{"formula": "glassy 74.3HfO2–9.3Nb2O5–16.4SiO2 (mol%)", "xc": "r²SCAN+rVV10", "remark": "a learned potential made the glass; this method failed its lab check; its conductivities tend to be low", "Allen-Feldman thermal conductivity (600 K) [W/(m K)]": 0.881}
{"formula": "amorphous Al83Hf17 oxynitride with 28% N", "xc": "r²SCAN+rVV10", "remark": "a learned potential made the glass", "harmonic heat capacity (500 K) [J/(g K)]": 0.675, "harmonic heat capacity (600 K) [J/(g K)]": 0.709}
{"formula": "glassy 39.1Ta2O5–55.1HfO2–5.8Al2O3 (mol%)", "xc": "r²SCAN+rVV10", "remark": "a learned potential made the glass", "density [g/cm³]": 7.887, "Young's modulus [GPa]": 107.896, "mean coordination of the cations": 5.826, "mean bond length [Å]": 2.016, "formation energy [eV/atom]": -3.275}
{"formula": "melt-quenched amorphous Ti59Ta33Ni8", "xc": "r2SCAN meta-GGA", "remark": "a learned potential made the glass; some cells are partly ordered", "harmonic heat capacity (500 K) [J/(g K)]": 0.263, "harmonic heat capacity (600 K) [J/(g K)]": 0.265}
{"formula": "glassy 83SiO2–13.5B2O3–3.5P2O5 (mol%)", "xc": "r²SCAN+rVV10", "remark": "a learned potential made the glass", "density [g/cm³]": 2.139, "Young's modulus [GPa]": 50.261, "mean coordination of the cations": 3.768, "mean bond length [Å]": 1.568, "formation energy [eV/atom]": -2.831}
{"formula": "glassy As11Te59Se30", "xc": "r²SCAN+rVV10", "remark": "a learned potential made the glass; this method failed its lab check; its conductivities tend to be low", "Allen-Feldman thermal conductivity (600 K) [W/(m K)]": 0.131}
{"formula": "glassy 88.5TiO2–4.2Bi2O3–7.3SiO2 (mol%)", "xc": "r²SCAN with HSE06's shift", "remark": "a learned potential made the glass", "calculated Tauc gap [eV]": 3.993, "refractive index at 633 nm": 2.345}
{"formula": "glassy Ge14S47Se23Te16", "xc": "r²SCAN+rVV10", "remark": "a learned potential made the glass", "harmonic heat capacity (500 K) [J/(g K)]": 0.378, "harmonic heat capacity (600 K) [J/(g K)]": 0.382}